DFT results

At the HSE06 hybrid DFT level, a neutral Mg vacancy (next to 3 S and 1 Se) in Mg2Cd3SSe4 (Cm) (30-atom cell) (remark: doubtful: the run may have ended in a false, metastable or unconverged electronic or spin state) shows a computed widest gap near the Fermi level of 1.955 eV.